With HSE06+D3(BJ)//r2SCAN+rVV10, we obtain for Si(111), with one H on each top Si atom (remark: a thin slab's edges, which may be those of its other face) a valence band maximum relative to the vacuum level of -5.15 eV and a conduction band minimum relative to the vacuum level of -3.44 eV.